solid Gd(C5HMe4)3 (C5HMe4 has SMILES Cc1c(C)c(C)[cH-]c1C), hypothetical molecular crystal isostructural with its yttrium counterpart, space group R-3, 2 formula units per primitive cell by PBE0-D4//rev-vdW-DF2 (remark: the same calculation in rev-vdW-DF2 missed its lab check on differences between like compounds) → sublimation energy excluding zero-point and thermal contributions 123.8 kJ mol⁻¹, heat of sublimation at 298 K 119.6 kJ mol⁻¹, D4 dispersion contribution to the static sublimation energy 144.3 kJ mol⁻¹
the sublimation 1/2 In2(CH2SiMe3)4(dmae)2(s) → InC12H32NOSi2(g) (CH2SiMe3 has SMILES C[Si](C)(C)[CH2-]), molecular crystal, space group C2/c, 2 formula units per primitive cell by rev-vdW-DF2 (remark: this method missed its lab check on differences between like compounds; this functional's sublimation energies depend on the pseudopotentials) → sublimation energy excluding zero-point and thermal contributions 153.8 kJ mol⁻¹, estimated sublimation enthalpy ΔH_sub at 298 K (static ΔE_sub − 2RT) 148.8 kJ mol⁻¹
sublimation 1/2 V2(OiPr)8(s) → VC12H28O4(g), molecular crystal, space group P-1, Z = 1 in the primitive cell by r²SCAN+rVV10//rev-vdW-DF2 (remark: the same calculation in rev-vdW-DF2 missed its lab check on differences between like compounds) → sublimation energy excluding zero-point and thermal contributions 133.6 kJ mol⁻¹, heat of sublimation at 298 K 129.2 kJ mol⁻¹
solid Re(C5H4NO)(CO)4 (C5H4NO has SMILES [O-]C=C1C=CC=N1), molecular solid, P21/c, 4 f.u. per primitive cell by r²SCAN+rVV10//rev-vdW-DF2 (remark: the same calculation in rev-vdW-DF2 missed its lab check on differences between like compounds; a free molecule wasn't fully relaxed) → sublimation energy excluding zero-point and thermal contributions 100.6 kJ mol⁻¹, heat of sublimation at 298 K 95.6 kJ mol⁻¹
the sublimation Ti2(dmae)4(C2H4O2)2(s) → Ti2(dmae)4(C2H4O2)2(g) (C2H4O2 has SMILES [O-]CC[O-]), molecular crystal, space group P-1, 1 formula unit per primitive cell by PBE0-D4//rev-vdW-DF2 (remark: the same calculation in rev-vdW-DF2 missed its lab check on differences between like compounds) → sublimation energy excluding zero-point and thermal contributions 142.5 kJ mol⁻¹, heat of sublimation at 298 K 137.9 kJ mol⁻¹, D4 dispersion contribution to the static sublimation energy 157.8 kJ mol⁻¹
solid Re(C10H8N)(CO)3 (C10H8N has SMILES C1=C[N-]C(=C2C=CC=C2)C=C1), molecular solid, P21/c, 4 f.u. per primitive cell by r²SCAN-D4//rev-vdW-DF2 (remark: the same calculation in rev-vdW-DF2 missed its lab check on differences between like compounds) → sublimation energy excluding zero-point and thermal contributions 118.0 kJ mol⁻¹, heat of sublimation at 298 K 112.3 kJ mol⁻¹, D4 dispersion contribution to the static sublimation energy 65.3 kJ mol⁻¹
solid C9H20BN (SMILES [BH3-][N+]12CCCCC1CCCC2), molecular solid, orthorhombic Pnma, 4 formula units per unit cell by r²SCAN-D4//rev-vdW-DF2 (remark: the same calculation in rev-vdW-DF2 missed its lab check on differences between like compounds) → sublimation energy excluding zero-point and thermal contributions 87.8 kJ mol⁻¹, heat of sublimation at 298 K 82.7 kJ mol⁻¹, D4 dispersion contribution to the static sublimation energy 47.4 kJ mol⁻¹
solid Pb(C12H20P)2 (C12H20P has SMILES CC(C)(C)c1ccc(C(C)(C)C)[p-]1), molecular solid, space group P21/c, 8 f.u. per primitive cell, ordered approximation to the disordered crystal by rev-vdW-DF2 (remark: this method missed its lab check on differences between like compounds; this functional's sublimation energies depend on the pseudopotentials) → sublimation energy excluding zero-point and thermal contributions 143.2 kJ mol⁻¹, estimated sublimation enthalpy ΔH_sub at 298 K (static ΔE_sub − 2RT) 138.2 kJ mol⁻¹, cohesive energy of the crystal relative to unrelaxed molecules 150.2 kJ mol⁻¹, single-molecule energy change on optimisation in vacuo from the solid-state geometry -7.0 kJ mol⁻¹
the sublimation Ag3(C5ClF6N2)3(s) → Ag3(C5ClF6N2)3(g) (C5ClF6N2 has SMILES FC(F)(F)c1n[n-]c(C(F)(F)F)c1Cl), molecular crystal, space group Pbca, 8 formula units per primitive cell, an ordered model of a disordered crystal by r²SCAN+rVV10//rev-vdW-DF2 (remark: the same calculation in rev-vdW-DF2 missed its lab check on differences between like compounds) → sublimation energy excluding zero-point and thermal contributions 236.1 kJ mol⁻¹, estimated sublimation enthalpy ΔH_sub at 298 K (static ΔE_sub − 2RT) 231.1 kJ mol⁻¹
sublimation 1/2 In2(hmds)4Cl2(s) → InC12ClH36N2Si4(g), molecular solid, P-1, 2 f.u. per primitive cell by rev-vdW-DF2 (remark: this method missed its lab check on differences between like compounds; this functional's sublimation energies depend on the pseudopotentials) → sublimation energy excluding zero-point and thermal contributions 139.5 kJ mol⁻¹, estimated sublimation enthalpy ΔH_sub at 298 K (static ΔE_sub − 2RT) 134.5 kJ mol⁻¹
solid Al(C5Me5)2H, 8-formula-unit primitive cell of the Pbca molecular solid by rev-vdW-DF2 (remark: this method missed its lab check on differences between like compounds; this functional's sublimation energies depend on the pseudopotentials) → sublimation energy excluding zero-point and thermal contributions 115.8 kJ mol⁻¹, estimated sublimation enthalpy ΔH_sub at 298 K (static ΔE_sub − 2RT) 110.8 kJ mol⁻¹, cohesive energy of the crystal relative to unrelaxed molecules 122.1 kJ mol⁻¹, single-molecule energy change on optimisation in vacuo from the solid-state geometry -6.3 kJ mol⁻¹
solid Hf(C5H15N2Si)3Cl (C5H15N2Si has SMILES CN(C)[N-][Si](C)(C)C), hypothetical molecular crystal isostructural with its zirconium counterpart, space group P21/c, 4 formula units per primitive cell by r²SCAN+rVV10//rev-vdW-DF2 (remark: the same calculation in rev-vdW-DF2 missed its lab check on differences between like compounds) → sublimation energy excluding zero-point and thermal contributions 138.6 kJ mol⁻¹, estimated sublimation enthalpy ΔH_sub at 298 K (static ΔE_sub − 2RT) 133.6 kJ mol⁻¹
sublimation 1/2 In2(C5H10N)2(Me)4(s) → InC7H16N(g) (C5H10N has SMILES [NH-]C1CCCC1), molecular crystal, space group P21, hypothetical packing copied from the Al analogue by PBE0-D4//rev-vdW-DF2 (remark: the same calculation in rev-vdW-DF2 missed its lab check on differences between like compounds; the real compound may be bridged, and far less volatile) → sublimation energy excluding zero-point and thermal contributions 165.9 kJ mol⁻¹, heat of sublimation at 298 K 159.4 kJ mol⁻¹
solid Fe(C9H15O2)3 (C9H15O2 has SMILES CCCCC(C(C)=O)=C(C)[O-]), hypothetical molecular crystal isostructural with its cobalt counterpart, space group P-1, 2 formula units per primitive cell by r²SCAN-D4//rev-vdW-DF2 (remark: the same calculation in rev-vdW-DF2 missed its lab check on differences between like compounds) → sublimation energy excluding zero-point and thermal contributions 176.5 kJ mol⁻¹, estimated sublimation enthalpy ΔH_sub at 298 K (static ΔE_sub − 2RT) 171.5 kJ mol⁻¹, D4 dispersion contribution to the static sublimation energy 109.3 kJ mol⁻¹
solid Zr(C16H29Si)(C7H7) (C16H29Si has SMILES Cc1c(C(C)C)c(C(C)C)c(C)[c-]1[Si](C)(C)C, C7H7 has SMILES C1=CC=C[CH-]C=C1), molecular crystal, space group Cmce, 4 formula units per primitive cell by r²SCAN-D4//rev-vdW-DF2 (remark: the same calculation in rev-vdW-DF2 missed its lab check on differences between like compounds) → sublimation energy excluding zero-point and thermal contributions 121.1 kJ mol⁻¹, estimated sublimation enthalpy ΔH_sub at 298 K (static ΔE_sub − 2RT) 116.2 kJ mol⁻¹, D4 dispersion contribution to the static sublimation energy 85.2 kJ mol⁻¹
solid C8H18S2Te (SMILES CC(C)(C)S[Te]SC(C)(C)C), molecular solid, C2/c, 2 f.u. per primitive cell by r²SCAN+rVV10//rev-vdW-DF2 (remark: the same calculation in rev-vdW-DF2 missed its lab check on differences between like compounds) → sublimation energy excluding zero-point and thermal contributions 103.7 kJ mol⁻¹, heat of sublimation at 298 K 99.2 kJ mol⁻¹